Simulation summary

Crystal, Case, Functional, Carbon-13 contact hyperfine coupling [MHz], b(¹³C) (where A∥ = a + 2b) [MHz], Voronoi spin population of the atom [electrons]
cubic diamond (C), "substitutional Rh dopant, charge 0, spin 1/2, about C3v symmetry, nucleus: C with 4 C at 1.48 to 1.55 Å, 4.34 Å from the atom with the most spin, mean of 3 alike", PBEsol on HSE06 geometries, 10.5, 1.54, 0.018